First-principles data

[HISS+SOC] BiInTe3 in R3m, No. 160: theoretical band gap = 0.30 eV
[GGA-PBEsol] Sc2CS in P-4m2, No. 115: cell volume per atom = 19.2 Å³ per atom